Computed values

Cu₂CeTl₂Se₄ (space group C2/m, no. 12); r2SCAN; theoretical density 7.20 g cm⁻³; energy relative to the most stable decomposition products -8 meV atom⁻¹; cohesive energy of the solid 3.80 eV atom⁻¹
Pd₁₂Mn₃Hf (space group Im3̄m, no. 229); r2SCAN; theoretical density 11.13 g cm⁻³; cohesive energy of the solid 4.57 eV atom⁻¹; density of states at the Fermi level 0.724 per eV per atom